Simulation summary

formula & symmetry & theory & remark & mixing enthalpy with respect to Pm$\bar{3}$m Mn$_{3}$IrN and Pm$\bar{3}$m Mn$_{3}$AgN [meV per atom] \\
\hline
Ir$_{2}$AgMn$_{9}$N$_{3}$ & P$\bar{3}$m1, No. 164 & PBE+rVV10L & doubtful: it includes the strain energy of another functional's geometry & -1.274 \\